formula	symmetry	case	observed	theory	result
HfZr2O6	P21/c	-	-	HSE	calculated band gap E_g 5.3 eV
iron scandium chromium nitride FeSc2CrN4	No. 5	-	-	r²SCAN+rVV10	mass per unit volume 5.18 g/cm³; decomposition energy (negative if stable) 82 meV/atom; cohesive energy (E_coh) 5.87 eV/atom
Y3Si2C2	No. 74	spin-paired calculation	-	GGA-PBE	mass per unit volume 4.46 g/cm³; cohesive energy (E_coh) 5.96 eV/atom; D(E_F) 0.39 per eV per atom
KSiON	No. 29	-	-	r²SCAN	bulk modulus 95 GPa
magnesium cobalt phosphide MgCo4P2	No. 136	-	-	r²SCAN	mass per unit volume 6.51 g/cm³; cohesive energy (E_coh) 4.29 eV/atom; D(E_F) 0.581 per eV per atom
cesium indium bromide CsInBr3	No. 14	-	-	r²SCAN+rVV10	E_f -1.4 eV/atom
high-temperature tetragonal La2NiO4	-	-	band gap 4.0 eV (K2NiF4 type)	r²SCAN+U+rVV10	calculated band gap E_g 1.6 eV
lead lutetium oxide PbLu2O4	No. 63	-	-	r²SCAN	mass per unit volume 10.17 g/cm³; cohesive energy (E_coh) 6.26 eV/atom